{"formula": "Ag2CuIn", "sg": "P3m1", "case": "(11-20) surface, 7.4 Å film", "xc": "DFT-PBEsol", "work function Φ [eV]": 4.23}
{"formula": "PtCu4", "case": "(001) film, about 13 Å thick ({110} on the underlying cubic axes), with Ag for the outermost Cu", "xc": "DFT-PBE", "work function Φ [eV]": 4.32}
{"formula": "(001)-oriented IrPt4 surface", "sg": "I4/m, no. 87", "case": "5.9 Å film", "xc": "DFT (LDA)", "work function Φ [eV]": 5.94}
{"formula": "L12 Fe3Pt", "sg": "Pm-3m", "case": "(111) surface, 10.6 Å film", "xc": "DFT-PBEsol", "work function Φ [eV]": 5.04}
{"formula": "RhCo", "sg": "P-6m2", "case": "(11-20) surface, 7.8 Å film", "xc": "DFT-PBE", "work function Φ [eV]": 4.06}
{"formula": "(100)-oriented RuNiGe2 surface", "sg": "P21, no. 4", "case": "9.5 Å film", "xc": "DFT-r2SCAN", "work function Φ [eV]": 4.44}
{"formula": "CdI2-type FeBr2", "sg": "P-3m1", "case": "sheet, 1 layer", "xc": "DFT (LDA)", "work function Φ [eV]": 5.13}
{"formula": "(10-10)-oriented Hf2ZrC3 surface", "sg": "P-3m1, no. 164", "case": "8.6 Å film", "xc": "WC", "work function Φ [eV]": 3.58}